First-principles data

* C1 N1 Sn2 Zr4 in P-3m1, #164: GGA-PBEsol lowest optical phonon at the zone centre (negative if imaginary) 67.98 cm⁻¹, resistivity from phonons at 300 K (in the basal plane) 14.71 μΩ cm, resistivity from phonons at 300 K (along c) 46.75 μΩ cm, electron-phonon coupling constant λ 0.380, electrons' mean free path at 300 K 7.987 nm
* CdCu2Zn4 in I4/mmm: GGA-PBEsol lowest optical phonon at the zone centre (negative if imaginary) 65.73 cm⁻¹